formula & system & method & remark & net Hf growth per cycle (300 °C) [atoms/nm²] & net Si growth per cycle (300 °C) [atoms/nm²] \\
\hline
HfSi grown by three-step thermal ALD on Si-terminated HfSi(210) (indexed with b < c < a) from Hf(N(CH3)2)4, SiCl4 and H2 in that order & doses: 10 Pa for 2 s then 100 Pa for 10 s then 100 Pa for 10 s, with 5 s purges & a mean-field microkinetic model on r2SCAN+rVV10//rev-vdW-DF2 (worse than guessing on published processes) & this model missed its lab check; growth from the precursor alone may be false; the model has no sink for the precursor's carbon, so any that stays limits growth; saturation is unsure, as dense layers rebuild the surface; no growth of HfSi, with solid HfC favoured; that may be false, as this functional puts deposition too far uphill; not yet steady & 0.059 & 0.040 \\